{"compound": "orthorhombic Ag2GeSSe2", "space_group": "Imm2, orthorhombic", "method": "optB88-vdW", "density of states within about 0.2 eV of the Fermi level [states/eV per atom]": 0.197}
{"compound": "tetragonal FeNiTi4", "space_group": "P4/mmm, tetragonal", "method": "DFT (PBEsol)", "density of states within about 0.2 eV of the Fermi level [states/eV per atom]": 0.895, "shear modulus (Hill average) [GPa]": 70.31, "Young's modulus (Hill average) [GPa]": 184.0, "elastic constant C11 [GPa]": 281.2, "elastic constant C12 [GPa]": 96.12, "elastic constant C13 [GPa]": 118.0}
{"compound": "triclinic AsP3", "space_group": "P1, triclinic", "method": "HSE12", "calculated band gap [eV]": 0.00}
{"compound": "TiGeSi", "space_group": "P4/mmm", "method": "r2SCAN meta-GGA", "resistivity times mean free path, ρλ (along c) [10⁻¹⁶ Ω m²]": 9.738}